Computed values

Task: estimate the r²SCAN+rVV10 result for Zr0.32Si0.17Te0.51O2 glass (remark: a learned potential made the glass).
Answer: Cahill-Pohl minimum thermal conductivity at 300 K 0.71 W/(m K), Cahill-Pohl minimum thermal conductivity at high temperature 0.75 W/(m K), longitudinal speed of sound 3.85 km/s and transverse speed of sound 2.16 km/s

Q: What does r²SCAN+rVV10 give for Hf0.6Al0.2Zr0.14Si0.06OxNy glass (N/(N+O) = 0.49) (remark: a learned potential made the glass)?
A: The Cahill-Pohl minimum thermal conductivity at 300 K is 1.0 W/(m K), the Cahill-Pohl minimum thermal conductivity at high temperature is 1.2 W/(m K), the longitudinal speed of sound is 5.43 km/s and the transverse speed of sound is 2.90 km/s.